Calculated properties

Q: What does GGA-PBEsol give for ordered Mo0.625W0.375 in Cmmm?
A: The density of states within about 0.2 eV of the Fermi energy is 0.510 states/eV per atom.